## a-InGaZnO4 (cooling rate 3 K/ps), O atom (neighbours Zn at 1.96 Å (which has 4 O), In at 2.04 Å (4 O), In at 2.13 Å (6 O), Zn at 2.15 Å (3 O); 2.62 Å from the defect) at an O vacancy (charge 0; the missing O was bonded to 1 In, 1 Ga and 2 Zn; nearest metals Zn at 1.7 Å, Ga at 1.8 Å, Zn at 2.3 Å, In at 2.4 Å and Zn at 2.9 Å)
HSE06 on r2SCAN geometries results
remark: such values missed their lab check; a learned potential made the glass
C_Q(¹⁷O): -3.68 MHz
EFG asymmetry parameter η: 0.76